First-principles data

Compound, Symmetry, Theory, Mean electron effective mass [m_e]
Na2Bi5AuO11, P4/mbm, r²SCAN, 0.51